Computed values

Compound & System & Theory & Remark & Result \\
\hline
a shorted capacitor of wurtzite Al0.67Sc0.33N (0001) between Mo(110) electrodes & 8 cation planes thick, ordered alloy with zigzag chains of the rarer cation, bcc Mo strained to fit the film, abrupt single-domain model, polarized from bottom to top, with one N vacancy in the layer of cation plane 3 from the bottom, one per 83 Å², neutral cell & PBEsol with a finer k-mesh on r2SCAN+rVV10 geometries & not checked against measurements & uncorrected vacancy formation energy referenced to N2 at 0 K 4.21 eV \\
short-circuited Ir/o-Hf0.5Zr0.5O2/Ir heterostructure (polar Pca2_1 phase, all layers (111)-oriented) & 6 cation planes thick, ordered alloy, fcc Ir strained to fit the film, abrupt single-domain model, polarization counted from cubic fluorite, polarized from bottom to top, with one O vacancy just above cation plane 1 from the bottom (by its place in the cubic fluorite), on a site that is fourfold in the bulk, one per 45 Å², neutral cell & RPBE on r2SCAN+rVV10 geometries & not checked against measurements; includes a local reversal of the film's polarization & uncorrected vacancy formation energy referenced to O2 at 0 K 3.29 eV \\
short-circuited Pt/o-Hf0.5Zr0.5O2/Pt heterostructure (polar Pca2_1 phase, all layers (111)-oriented) & 6 cation planes thick, ordered alloy, fcc Pt strained to fit the film, abrupt single-domain model, polarization counted from cubic fluorite, polarized from bottom to top, with one O vacancy just above cation plane 4 from the bottom (by its place in the cubic fluorite), on a site that is fourfold in the bulk, one per 45 Å², neutral cell & PBEsol on r2SCAN+rVV10 geometries & not checked against measurements; an electrode reconstructed; includes a change in the film far from the defect & uncorrected vacancy formation energy referenced to O2 at 0 K 5.69 eV \\